First-principles data

PtTeO4 in I-4
functional: DFT (PBEsol)
theoretical energy band gap: 0.0 eV